According to CCSD(T)//ωB97X-D3(BJ), the gas-phase reaction PtClF(CO)2 + HF → PtF2(CO)2 + HCl (remark: the same calculation in ωB97M-V missed its lab check on activation energies; its basis overbinds saddles with such heavy atoms, so the barrier is probably too low) has a ΔH‡ (298 K, singlet path, vs. separated reactants) of 90.3 kJ mol⁻¹.
At the ωB97M-V//ωB97X-D3(BJ) level, the gas-phase protolysis MoO2(acac)2 + CH3CH(CH3)OH → MoO2(CH3CH(CH3)O)(acac) + Hacac (Hacac: acetylacetone (enol), acac: acetylacetonate) (remark: this method missed its lab check on activation energies; the saddle lies below the separated products) shows a ΔH‡ (298 K, singlet path, vs. separated reactants) of -18.4 kJ mol⁻¹.
At the PBE0-D3(BJ)//ωB97X-D3(BJ) level, the gas-phase reaction SiCl3OCH3 + CH3OH → SiCl2(OCH3)2 + HCl (remark: the same calculation in ωB97M-V missed its lab check on activation energies) shows a ΔH‡ (298 K, singlet path, vs. separated reactants) of 55.4 kJ mol⁻¹.
According to r2SCAN-D4//ωB97X-D3(BJ), the gas-phase protolysis Ni(CH2CHCH2)Cp + CH3SH → Ni(CH2CHCH2)(CH3S) + CpH (remark: the same calculation in ωB97M-V missed its lab check on activation energies; the saddle lies below the separated products; part of the path wasn't followed, so the barrier may be higher) has a ΔH‡ (298 K, singlet path, vs. separated reactants) of 37.2 kJ mol⁻¹.
According to PW6B95-D3(BJ)//ωB97X-D3(BJ), the gas-phase reaction Mo(cyclo[CH2CHCHCHCHCHCH])(CO)2 + Si(NH2)(OSiH3)3 → MoH(NHSi(OSiH3)3)(cyclo[CH2CHCHCHCHCHCH])(CO)2 (second reactant: a molecular model of an amino group on oxide; surface modeled: silicon oxynitride) (remark: not checked against measurements) has a ΔH‡ (298 K, singlet path, vs. separated reactants) of 8.3 kJ mol⁻¹.
According to ωB97M-V//ωB97X-D3(BJ), the gas-phase reaction Rh(CH3O)2F4 + CH3OH → Rh(CH3O)3F3 + HF (remark: this method missed its lab check on activation energies) has an enthalpy of activation at 298 K relative to the separated reactants on the quartet path of 30.5 kJ mol⁻¹.
According to ωB97M-V//ωB97X-D3(BJ), the gas-phase protolysis HfI4 + H2O2 → Hf(OOH)I3 + HI (remark: this method missed its lab check on activation energies) has a ΔH‡ (298 K, singlet path, vs. separated reactants) of -1.5 kJ mol⁻¹.
According to PBE0-D3(BJ)//ωB97X-D3(BJ), the ligand redistribution BBr3(g) + SiH2Cl2(g) → BHBr2(g) + SiHBrCl2(g) (remark: not checked against measurements) has a ΔH‡ (298 K, singlet path, vs. separated reactants) of 63.5 kJ mol⁻¹.
According to PW6B95-D3(BJ)//ωB97X-D3(BJ), the gas-phase reaction TiF4 + PH3 → Ti(PH2)F3 + HF (remark: the same calculation in ωB97M-V missed its lab check on activation energies) has a ΔH‡ (298 K, singlet path, vs. separated reactants) of 157.9 kJ mol⁻¹.
At the PW6B95-D3(BJ)//ωB97X-D3(BJ) level, the gas-phase abstraction Ti(N(CH3)2)2Cl2 + H → Ti(N(CH3)2)2Cl + HCl (remark: the same calculation in ωB97M-V missed its lab check on activation energies; a lower saddle may exist) shows an enthalpy barrier at 298 K with respect to the free reactants on the doublet potential energy surface of 41.0 kJ mol⁻¹.
At the r2SCAN-D4//ωB97X-D3(BJ) level, the gas-phase abstraction Ti(N(CH3)2)2Cl2 + OH → Ti(CH3NCH2)(N(CH3)2)Cl2 + H2O (remark: the same calculation in ωB97M-V missed its lab check on activation energies) shows an enthalpy barrier at 298 K with respect to the free reactants on the doublet potential energy surface of -124.9 kJ mol⁻¹.
According to ωB97M-V//ωB97X-D3(BJ), the gas-phase protolysis Pt(MeCp)(CH3)3 + CH3C(O)OH → Pt(CH3C(O)O)(MeCp)(CH3)2 + CH4 (remark: this method missed its lab check on activation energies) has a ΔH‡ (298 K, singlet path, vs. separated reactants) of 121.6 kJ mol⁻¹.
According to r2SCAN-D4//ωB97X-D3(BJ), the gas-phase ligand exchange RuH(O)F3 + SiH4 → RuH2(O)F2 + SiH3F (remark: not checked against measurements; a species has a lower, rearranged form) has a ΔH‡ (298 K, singlet path, vs. separated reactants) of 45.6 kJ mol⁻¹.
At the ωB97M-V//ωB97X-D3(BJ) level, the gas-phase reaction Al(C2H5)3 + HBr → Al(C2H5)2Br + C2H6 (remark: this method missed its lab check on activation energies) shows a ΔH‡ (298 K, singlet path, vs. separated reactants) of -9.6 kJ mol⁻¹.
At the PW6B95-D3(BJ)//ωB97X-D3(BJ) level, the vapor-phase conversion of ReCl5 to Re(CH3CH(CH3)O)Cl4 by protonolysis with CH3CH(CH3)OH (byproduct HCl) (remark: the same calculation in ωB97M-V missed its lab check on activation energies; strong spin-orbit coupling is left out) shows a TS enthalpy relative to isolated reactants (triplet surface, T = 298 K) of -3.4 kJ mol⁻¹.
According to PW6B95-D3(BJ)//ωB97X-D3(BJ), the gas-phase protolysis GaH(C2H5)2 + H2 → GaH2(C2H5) + C2H6 (remark: the same calculation in ωB97M-V missed its lab check on activation energies) has a ΔH‡ (298 K, singlet path, vs. separated reactants) of 123.5 kJ mol⁻¹.
At the CCSD(T)//ωB97X-D3(BJ) level, the gas-phase reaction Ti(OH)3I + H2O → Ti(OH)4 + HI (remark: the same calculation in ωB97M-V missed its lab check on activation energies; the saddle lies below the separated products; its basis overbinds saddles with such heavy atoms, so the barrier is probably too low) shows a ΔH‡ (298 K, singlet path, vs. separated reactants) of 16.0 kJ mol⁻¹.
At the r2SCAN-D4//ωB97X-D3(BJ) level, the gas-phase reaction TaH(CH3O)4 + H2 → TaH2(CH3O)3 + CH3OH (remark: the same calculation in ωB97M-V missed its lab check on activation energies; the saddle lies below the separated products) shows a ΔH‡ (298 K, singlet path, vs. separated reactants) of 113.1 kJ mol⁻¹.
At the PBE0-D3(BJ)//ωB97X-D3(BJ) level, the gas-phase reaction MoO2Br2 + Si(NH2)(OSiH3)3 → MoO(OSi(OSiH3)3)(NH2)Br2 (second reactant: a molecular model of an amino group on oxide; surface modeled: silicon oxynitride) (remark: not checked against measurements; another of the model's groups binds in the highest saddle, which may lie too low) shows a ΔH‡ (298 K, singlet path, vs. separated reactants) of 2.5 kJ mol⁻¹.
At the r2SCAN-D4//ωB97X-D3(BJ) level, the gas-phase abstraction Ru(chd)(CO)3 + O → Ru(cyclo[CH2CHCHCHCHCH])(CO)3 + OH (chd: 1,3-cyclohexadiene) (remark: the same calculation in ωB97M-V missed its lab check on activation energies; the saddle lies below the separated products; a far lower saddle may exist) shows a TS enthalpy relative to isolated reactants (triplet surface, T = 298 K) of -142.3 kJ mol⁻¹.
At the r2SCAN-D4//ωB97X-D3(BJ) level, the oxidative addition reaction PtCl2(CO)2 + PH3 → PtH(PH2)Cl2(CO)2 in the gas phase (remark: the same calculation in ωB97M-V missed its lab check on activation energies) shows a ΔH‡ (298 K, singlet path, vs. separated reactants) of 128.5 kJ mol⁻¹.
According to PW6B95-D3(BJ)//ωB97X-D3(BJ), the gas-phase reaction Pt(CH3)2(CO)2 + CH3OH → Pt(CH3O)(CH3)(CO)2 + CH4 (remark: the same calculation in ωB97M-V missed its lab check on activation energies) has a ΔH‡ (298 K, singlet path, vs. separated reactants) of 163.4 kJ mol⁻¹.
At the PW6B95-D3(BJ)//ωB97X-D3(BJ) level, the gas-phase reaction Ti(OH)Cl3 + H2O → Ti(OH)2Cl2 + HCl (remark: the same calculation in ωB97M-V missed its lab check on activation energies) shows a ΔH‡ (298 K, singlet path, vs. separated reactants) of 36.8 kJ mol⁻¹.
At the r2SCAN-D4//ωB97X-D3(BJ) level, the gas-phase ligand exchange HfH3F + SiH4 → HfH4 + SiH3F (remark: not checked against measurements; the saddle lies below the separated products) shows a ΔH‡ (298 K, singlet path, vs. separated reactants) of 100.3 kJ mol⁻¹.